DFT results

GGA-PBEsol run on otherwise H-covered Si(001)-2×1, band of the Sb-H stretch of SbH2 bonded to Ge (2 modes per cell) at the reacting site after the step SbH3(g) → SbH2* + H* (at the two atoms of one dimer (bare Ge and bare Ge)), 2.4 nm² cell (remark: the product may have lower forms) finished: intensity-weighted band center in the harmonic approximation = 1874 cm^-1